Calculated properties

formula, space group, system, theory, calculated band gap [eV], expt.
indium(II) sulfide (InS), "Pnnm, orthorhombic", -, DD-r2SCANH, 2.34, "band gap = 2.07 eV (β, orthorhombic, indirect)"
NiCuPt, "Imma, orthorhombic", at 4.5 GPa, HSE03, 0.00, -
LaCu₃Sb₂, "P3̄m1, trigonal", -, M06-SX, 0.00, -
ZnSnCl₆, "R3̄, rhombohedral", +1.5% biaxial strain in the (0001) plane, hybrid DFT (HSE06), 3.13, -